Calculated properties

TiZr8 (space group P6/mmm, hexagonal) by r2SCAN+rVV10 => atomic volume 22.1 Å³ per atom
Ta4Cr2C3 (space group P3m1) by HSE => density of states N(E) averaged over approximately EF ± 0.4 eV 0.299 states/eV per atom
Pt6CuSb (space group P4/mmm), Co substituting for Pt (next to 4 Cu and 8 Pt), 1 in 24 by HSE (remark: doubtful: it includes the strain energy of another functional's geometry) => substitutional energy -0.88 eV
Y6GeTe3Se2 (space group C2/m, monoclinic), (010) surface, d_slab = 12.4 Å by HSE12s => calculated bandgap energy 0.00 eV